When Pb3CdSSe3 (Imm2) (-0.5% biaxial strain parallel to (001)) is calculated with r2SCAN+rVV10 (remark: without LO-TO splitting), the highest optical phonon frequency at Γ is 218 cm^-1.
When LaRuRhP2 (I-4m2) is calculated with LAK, the mean atomic volume is 18.5 Å³/atom.
When ScMnAsO (P4/nmm) is calculated with optB88-vdW, the D(E) averaged from about 0.2 eV below to about 0.2 eV above E_F is 0.362 states/eV per atom, the spin polarization around the Fermi energy is -37.23 % and the highest spin magnetic moment among all atomic sites is 1.733 μB.
We ran AFQMC on CaAsH (P2_1/m) and found that its atomization energy per atom is 3.128 eV atom⁻¹.
When ordered KNa0.5Li0.5S0.5Se0.5 (Pmm2) is calculated with DFT-PBEsol, the average high-frequency dielectric constant is 3.832 and the isotropically averaged refractive index n(λ → ∞) is 1.958.
We ran vdW-DF3-opt1 on Sr2PtH4 (I4/mmm) and found that its bulk modulus B is 49 GPa.
When Pb4CGe3 (P-4m2) (-3% biaxial strain parallel to (001)) is calculated with MACE-MPA-0 (machine-learned potential), the elastic strain energy is 7.781 meV/atom and the direction-averaged in-plane stress σ_ip (positive for tension) is -1.361 GPa.
We ran PET-OMAD-S (machine-learned potential) on Cd2Zn4S3Se3 (P3m1) and found that its VRH shear modulus G is 24.47 GPa, its isotropic Young's modulus in the Voigt–Reuss–Hill (VRH) scheme is 64.90 GPa, its elastic stiffness coefficient c11 is 92.75 GPa, its elastic stiffness coefficient c12 is 46.51 GPa, its elastic stiffness coefficient c13 is 40.44 GPa and its elastic stiffness coefficient c33 is 121.2 GPa.
When CsKLi2Te2 (P-3m1) is calculated with DFT (LDA), the electron band mass is 0.24 m₀.
We ran PET-OMAD-S (machine-learned potential) on ordered In0.8Al0.2Sb (R3m) and found that its lowest optical phonon frequency at Γ (imaginary shown as negative) is 26.80 cm^-1.
When SiO2 (P2_1/c) ((001)-plane biaxial strain: -2.4%, cell clamped out of plane) is calculated with DFT-PBEsol, the elastic strain energy is 0.274 meV/atom and the direction-averaged in-plane stress σ_ip (positive for tension) is -0.896 GPa.
When LuNbS4 (C2/c) is calculated with DFT (LDA) (remark: doubtful: the gap is so narrow that the bands may be crossed or inverted), the calculated direct gap E_g,dir is 0.377 eV.